Computed values

When C15 LaMg₂ (space group Fd3̄m, No. 227) is calculated with r²SCAN, the highest phonon energy is 37 meV.
When defect chalcopyrite CdIn2Te4 (space group I-4) is calculated with r²SCAN+rVV10, the rms displacement along one axis at 298 K (Cd) is 0.144 Å, the rms displacement along one axis at 298 K (In) is 0.132 Å and the rms displacement along one axis at 298 K (Te) is 0.128 Å.
When n-type carriers in monoclinic MgZn(SO₄)₂ (space group P2₁/c, No. 14) is calculated with r²SCAN + spin-orbit coupling, the highest power factor over relaxation time (300 K) is 3.1 ×10¹⁰ W/(m K² s), the highest power factor over relaxation time (600 K) is 8.6 ×10¹⁰ W/(m K² s) and the highest power factor over relaxation time (900 K) is 16 ×10¹⁰ W/(m K² s).
We ran r²SCAN + spin-orbit coupling on rhombohedral MgCd₄Te₅ (space group R3m, No. 160) and found that its undoped Seebeck coefficient with scattering by density of states (600 K) is -991 μV/K and its undoped Seebeck coefficient with scattering by density of states (900 K) is -664 μV/K.